Simulation summary

HSE predicts that the B_C–H_i pair in 4H-silicon carbide (remark: shallow levels aren't counted) has a max. stable charge state of 0 e and a q_min (most negative stable charge) of -2 e.

HSE predicts that the Hf_Si–O_i pair in α-quartz silica (P3221, #154) (remark: shallow levels aren't counted) has a max. stable charge state of 2 e and a q_min (most negative stable charge) of -2 e.

HSE gives the O_N–Vac_Ga pair in alpha-gallium nitride (remark: shallow levels aren't counted) a max. stable charge state of 1 e and a q_min (most negative stable charge) of -2 e.

HSE predicts that the H_i–H_i pair in zinc-blende indium phosphide (remark: shallow levels aren't counted) has a max. stable charge state of 2 e and a q_min (most negative stable charge) of 0 e.

HSE predicts that the F_O–La_Al pair in corundum (alumina) (remark: the host may rearrange around F_O–La_Al(+3); shallow levels aren't counted) has a max. stable charge state of 3 e.

HSE gives the Sc_Hf–H_i pair in monoclinic hafnium oxide (P21/c, #14) (remark: shallow levels aren't counted) a max. stable charge state of 1 e and a q_min (most negative stable charge) of -2 e.

HSE predicts that the N_O–Vac_O pair in hafnium silicate (I41/amd, #141) (remark: the host may rearrange around N_O–v_O(+7); N_O–v_O(+7) may not be converged; shallow levels aren't counted) has a max. stable charge state of 7 e.

HSE gives the As_Ge–Vac_Ge pair in rutile germanium dioxide (remark: As_Ge–v_Ge(+1) can rearrange into a lower defect; the host may rearrange around As_Ge–v_Ge(+1); As_Ge–v_Ge can rearrange into a lower defect; shallow levels aren't counted) a max. stable charge state of 1 e.